Computed values

r2SCAN meta-GGA predicts that In4AsP3 [Pm-3m] (+1% uniaxial strain along [110]) has a lowest optical phonon at the zone centre (negative if imaginary) of 45.35 cm⁻¹.

r2SCAN meta-GGA predicts that ordered ScP0.25As0.75 [Cmmm] (+3% uniaxial deformation along [010], cell otherwise fixed) has a lowest optical phonon at the zone centre (negative if imaginary) of 114.3 cm⁻¹.